Calculated properties

formula & space group & case & method & density of states within about 0.4 eV of the Fermi energy [states/eV per atom] \\
\hline
HfTaSnS$_{6}$ & P3m1 & neutral S-site vacancy (VS) (site 5 of 6), 36 atoms per supercell & MS-B86bl & 0.193 \\